First-principles data

## Mg3ZnAg2 (P4/mmm)
PBEsol results
formation energy: -0.19 eV per atom

## hexagonal yttrium sesquioxide (P-3m1)
rVV10 results
computed direct gap Eg,dir: 4.285 eV
experiment: Y2O3 (Ia-3): band gap = 5.5 eV